crystal & system & functional & remark & activation energy of the vacancy hop relative to Pd's own (barrier difference less binding) [eV] \\
\hline
Nb_Pd in a-Pd80Si20 & site-averaged & PBEsol on r²SCAN geometries & the same calculation in r2SCAN missed its lab check; a learned potential made the glass; other atoms move most in some hops; some hops differ from the host atom's; some hops end in hardly any well; sites were chosen for an easy hop of the host's atom & 0.26 \\